Simulation summary

- HfMnAl5 [P4/mmm]: DFT (r2SCAN) interband ε2 (3 eV) 15, interband ε2 (5 eV) 12
- cubic Hg1 Ho1 [#221]: DFT (r2SCAN) interband ε2 (0.5 eV) 21, interband ε2 (0.75 eV) 14, interband ε2 (1 eV) 13, interband ε2 (1.25 eV) 17, interband ε2 (1.5 eV) 20, interband ε2 (2 eV) 16
- tetragonal La1 Pd4 Sb2 [#136]: DFT (r2SCAN) interband ε2 (0.5 eV) 58, interband ε2 (0.75 eV) 37, interband ε2 (1 eV) 31, interband ε2 (1.25 eV) 24, interband ε2 (1.5 eV) 21, interband ε2 (2 eV) 15
- tetragonal Ca1 Mg2 Sn2 [#129]: DFT (r2SCAN) interband ε2 (0.5 eV) 15, interband ε2 (0.75 eV) 5.3, interband ε2 (1 eV) 6.1, interband ε2 (1.25 eV) 6.4, interband ε2 (1.5 eV) 11, interband ε2 (2 eV) 19
- SrSn5 [Immm]: DFT (r2SCAN) interband ε2 (0.5 eV) 101, interband ε2 (0.75 eV) 64, interband ε2 (1 eV) 53, interband ε2 (1.25 eV) 40, interband ε2 (1.5 eV) 35, interband ε2 (2 eV) 20
- hexagonal Ag1 In3 La3 Pt2 [#189]: DFT (r2SCAN) interband ε2 (3 eV) 12, interband ε2 (5 eV) 6.6
- tetragonal Ag1 Bi1 La1 O1 [#129]: DFT (r2SCAN) interband ε2 (0.5 eV) 6.3, interband ε2 (0.75 eV) 4.8, interband ε2 (1 eV) 6.3, interband ε2 (1.25 eV) 2.5, interband ε2 (1.5 eV) 2.0, interband ε2 (2 eV) 1.4
- tetragonal Co9 Mn1 Nb2 [#123]: DFT (r2SCAN) interband ε2 (0.5 eV) 61, interband ε2 (0.75 eV) 52, interband ε2 (1 eV) 54, interband ε2 (1.25 eV) 50, interband ε2 (1.5 eV) 37, interband ε2 (2 eV) 36
- monoclinic Cu2 Ga2 Mg7 [#12]: DFT (r2SCAN) interband ε2 (3 eV) 6.9, interband ε2 (5 eV) 2.1
- hexagonal C3 Ge1 Hf4 [#194]: DFT (r2SCAN) interband ε2 (0.5 eV) 19, interband ε2 (0.75 eV) 19, interband ε2 (1 eV) 22, interband ε2 (1.25 eV) 23, interband ε2 (1.5 eV) 22, interband ε2 (2 eV) 17
- VIr2Pt [P4/mmm]: DFT (r2SCAN) interband ε2 (0.5 eV) 74, interband ε2 (0.75 eV) 34, interband ε2 (1 eV) 43, interband ε2 (1.25 eV) 40, interband ε2 (1.5 eV) 36, interband ε2 (2 eV) 52
- tetragonal Ga6 Sr1 [#123]: DFT (r2SCAN) interband ε2 (3 eV) 23, interband ε2 (5 eV) 5.3
- Zr3In [Pm-3m]: DFT (r2SCAN) interband ε2 (3 eV) 15, interband ε2 (5 eV) 5.0
- Tb3AlC [Pm-3m]: DFT (r2SCAN) interband ε2 (0.5 eV) 29, interband ε2 (0.75 eV) 22, interband ε2 (1 eV) 18, interband ε2 (1.25 eV) 17, interband ε2 (1.5 eV) 14, interband ε2 (2 eV) 18
- CaSn2As2 [R-3m]: r²SCAN+rVV10 interband ε2 (3 eV) 29, interband ε2 (5 eV) 7.2
- tetragonal Au1 Pt2 Sc1 [#119]: DFT (r2SCAN) interband ε2 (3 eV) 21, interband ε2 (5 eV) 9.3